Calculated properties

clean InP(110) surface after uptake of 2.0 O atoms/nm², periodic surface cell, 1.47 nm² in area by HSE06//r2SCAN+rVV10 (remark: a rebuilt layer, which a real surface needn't reach; r2SCAN+rVV10 missed its lab check on level shifts) => HOMO level of the slab's upper half relative to vacuum -5.63 eV, conduction band minimum of the slab's upper half relative to vacuum -3.89 eV
fluorinated anatase TiO2(101), with 5.2 terminal F and 5.2 bridging F per nm², after replacing 2.6 O per nm² by 2 F each, 1.16 nm² cell by HSE06//r2SCAN+rVV10 (remark: a rebuilt layer, which a real surface needn't reach) => HOMO level of the slab's upper half relative to vacuum -10.43 eV, conduction band minimum of the slab's upper half relative to vacuum -6.46 eV
SrO-terminated, hydroxylated and reconstructed tetragonal SrTiO3(001) surface with two-Sr-bridging OH and lattice OH, after uptake of 6.6 HF per nm², periodic surface cell, 1.21 nm² in area by r2SCAN+rVV10 (remark: a rebuilt layer, which a real surface needn't reach) => HOMO level of the slab's upper half relative to vacuum -6.13 eV, conduction band minimum of the slab's upper half relative to vacuum -3.45 eV
OH-terminated a-Ta2O5 with 1.6 HCl/nm² adsorbed (rearranged structure), periodic surface cell, 1.27 nm² in area by r2SCAN+rVV10 (remark: one patch of a glass that a learned potential made; the starting surface has a lower form) => HOMO level of the slab's upper half relative to vacuum -7.55 eV, conduction band minimum of the slab's upper half relative to vacuum -3.84 eV
silicon (100) surface, initially bare with p(2×2) buckled dimers, with 3.4 × 10¹⁴ N atoms/cm² adsorbed, periodic surface cell, 1.18 nm² in area by r2SCAN+rVV10 (remark: a rebuilt layer, which a real surface needn't reach; this method missed its lab check on level shifts) => HOMO level of the slab's upper half relative to vacuum -5.08 eV, conduction band minimum of the slab's upper half relative to vacuum -4.40 eV
GaN(10-10), with one F on each top Ga and one H on each top N, after replacing 4.1 N per nm² by 3 F each, 0.99 nm² cell by r2SCAN+rVV10 => HOMO level of the slab's upper half relative to vacuum -9.34 eV, conduction band minimum of the slab's upper half relative to vacuum -6.36 eV
initially bare hexagonal La2O3(0001), after adsorbing 0.8 HF per nm², 1.20 nm² cell by HSE06//r2SCAN+rVV10 (remark: a rebuilt layer, which a real surface needn't reach) => HOMO level of the slab's upper half relative to vacuum -6.23 eV, conduction band minimum of the slab's upper half relative to vacuum -1.10 eV
AlN(0001), with NH2 on three in four of the top Al atoms and NH3 on the rest, after adsorbing 4.0 HCl per nm², 1.00 nm² cell by HSE06//r2SCAN+rVV10 (remark: the polar slab has an unscreened field) => HOMO level of the slab's upper half relative to vacuum -6.19 eV
surface obtained from bare amorphous Al2O3 by removing 2.7 O per nm² and filling the vacated sites with S, periodic surface cell, 1.11 nm² in area by r2SCAN+rVV10 (remark: a rebuilt layer, which a real surface needn't reach; one patch of a glass that a learned potential made) => HOMO level of the slab's upper half relative to vacuum -7.08 eV, conduction band minimum of the slab's upper half relative to vacuum -3.62 eV
initially unpassivated, dimerized diamond (100) in the symmetric (2×1) structure, after adsorbing 4.0 chlorine atoms per nm², periodic surface cell, 1.01 nm² in area by r2SCAN+rVV10 (remark: r2SCAN+rVV10's magnetism here may be an artefact; this method missed its lab check on level shifts) => HOMO level of the slab's upper half relative to vacuum -6.04 eV, conduction band minimum of the slab's upper half relative to vacuum -4.18 eV
H-terminated Ge(110) (one H per top Ge) with 8.8 O per nm² adsorbed, periodic surface cell, 1.36 nm² in area by r2SCAN+rVV10 (remark: this method missed its lab check on level shifts) => HOMO level of the slab's upper half relative to vacuum -5.85 eV, conduction band minimum of the slab's upper half relative to vacuum -4.84 eV
initially bare Si0.5Ge0.5(100)-p(2×2) with buckled dimers after adsorption of 9.8 Br per nm², periodic surface cell, 1.23 nm² in area by r2SCAN+rVV10 (remark: a rebuilt layer, which a real surface needn't reach; one random arrangement of the alloy; this method missed its lab check on level shifts) => HOMO level of the slab's upper half relative to vacuum -5.64 eV, conduction band minimum of the slab's upper half relative to vacuum -4.66 eV
initially clean α-MoO3(010) surface with 3.1 O atoms per nm² each replaced by 2 Cl, periodic surface cell, 1.29 nm² in area by r2SCAN+rVV10 (remark: a rebuilt layer, which a real surface needn't reach; the slab may be too thin) => HOMO level of the slab's upper half relative to vacuum -8.29 eV, conduction band minimum of the slab's upper half relative to vacuum -6.11 eV
initially bare 4H-SiC(11-20), after adsorbing 3.7 Br per nm², 1.07 nm² cell by HSE06//r2SCAN+rVV10 (remark: r2SCAN+rVV10 missed its lab check on level shifts) => HOMO level of the slab's upper half relative to vacuum -6.46 eV, conduction band minimum of the slab's upper half relative to vacuum -4.92 eV
α-quartz SiO2(10-10) with 7.6 vicinal silanols per nm², after adsorbing 1.5 HCl per nm², periodic surface cell, 1.31 nm² in area by r2SCAN+rVV10 => HOMO level of the slab's upper half relative to vacuum -8.28 eV, conduction band minimum of the slab's upper half relative to vacuum -1.59 eV